formula	space group	case	functional	remark	result
CaZnSi	C2/m	-	r2SCAN	-	density of states within about 0.2 eV of the Fermi energy 0.246 states/eV per atom; intraband plasma frequency ωp (isotropic average) 2.811 eV; ⟨ρλ⟩ (orientational average) 33.04 10⁻¹⁶ Ω m²
WTa3Si2	No. 42	-	HSE12s	-	density of states within about 0.2 eV of the Fermi energy 0.526 states/eV per atom
RuIr	P-6m2	-	LAK	-	density of states within about 0.2 eV of the Fermi energy 0.912 states/eV per atom; average Fermi velocity 5.465 10⁵ m/s; intraband plasma frequency ωp (isotropic average) 8.009 eV; in-plane Drude plasma frequency 8.043 eV; Drude plasma frequency for light polarized along c 7.939 eV; ⟨ρλ⟩ (orientational average) 5.088 10⁻¹⁶ Ω m²
GaInBSb3	No. 8	-	PBEsol	-	density of states within about 0.2 eV of the Fermi energy 0.055 states/eV per atom; G_Hill 33.99 GPa; Hill Young's modulus EH 85.50 GPa; Voigt-Reuss-Hill Poisson ratio ν_VRH 0.258; Vickers hardness predicted by an empirical model 5.132 GPa; vL (polycrystal) 4.194 km/s
In4NiCoCa2	No. 38	using the Ca2NiAuIn4 cell parameters	v2-sregTM	-	density of states within about 0.2 eV of the Fermi energy 0.573 states/eV per atom; DOS spin polarization near EF -21.55 %; largest local spin magnetic moment μ_spin 1.365 Bohr magnetons
CdSiAs2	No. 115	-	r2SCAN	-	density of states within about 0.2 eV of the Fermi energy 0.057 states/eV per atom; G_Hill 30.49 GPa; Hill Young's modulus EH 79.41 GPa; c11 117.4 GPa; c12 26.74 GPa; c13 50.88 GPa
TiTa2ZrB4	No. 25	-	HSE06	-	density of states within about 0.2 eV of the Fermi energy 0.269 states/eV per atom
BiZn4CsAs2	No. 123	at 0.5 gigapascals	SCAN	-	density of states within about 0.2 eV of the Fermi energy 0.083 states/eV per atom
NbZrAs	No. 139	(001) biaxial strain, ε = -1.6%	AM05	-	density of states within about 0.2 eV of the Fermi energy 0.541 states/eV per atom
CoB	No. 194	using the IrB cell parameters	HSE06	doubtful	density of states within about 0.2 eV of the Fermi energy 0.163 states/eV per atom; largest local spin magnetic moment μ_spin 0.000 Bohr magnetons
PdCu4Sb	F-43m	-	LDA	-	density of states within about 0.2 eV of the Fermi energy 0.381 states/eV per atom
AlNb2	No. 69	-	N12	-	density of states within about 0.2 eV of the Fermi energy 0.791 states/eV per atom; average Fermi velocity 4.482 10⁵ m/s; intraband plasma frequency ωp (isotropic average) 5.854 eV; ⟨ρλ⟩ (orientational average) 8.448 10⁻¹⁶ Ω m²